{"compound": "ordered Ga0.375Al0.625P0.625As0.375", "space_group": "#8", "system": "V_P^{×} (site 1 of 5), periodic cell with 32 atoms", "method": "PBEsol", "remark": "doubtful", "total spin moment per cell [μB]": 0.087, "highest spin magnetic moment among all atomic sites [μB]": 0.013}
{"compound": "orthorhombic V2O5", "space_group": "#59", "system": "Ni_V, substituted fraction x = 1/8", "experimental value": "undoped V2O5 (Pmmn): band gap = 2.1 eV", "method": "HSE06", "theoretical largest gap near EF [eV]": 2.160, "theoretical gap between the highest occupied and lowest unoccupied levels [eV]": 2.160, "total spin moment per cell [μB]": 1, "highest spin magnetic moment among all atomic sites [μB]": 0.939}
{"compound": "Ag1 Cu1 F6", "space_group": "#149", "system": "V_F^{×}, 24-atom cell, μi = μi(pure element)", "method": "r²SCAN+D4", "ΔEf [eV]": 1.65}
{"compound": "Ge3 Ti5", "space_group": "#193", "method": "AM05", "electronic DOS in a window of about ±0.4 eV centered on the Fermi energy [states/eV per atom]": 0.769}